{"formula": "Mo4Ta2C3N3", "sg": "Imm2, orthorhombic", "xc": "PBEsol", "ρph(300 K) along the highest-conductivity axis, with SOC [μΩ cm]": 7.00, "resistivity anisotropy ρ_max/ρ_min with SOC": 4.17, "ρph(77 K) from Ziman's formula (SOC included) [μΩ cm]": 0.59, "temperature coefficient of the phonon-limited resistivity at 300 K with spin-orbit coupling [% per K]": 0.475, "τ_Drude (300 K, SOC) [fs]": 55.7, "plasma frequency (PBEsol+SOC) [eV]": 2.88}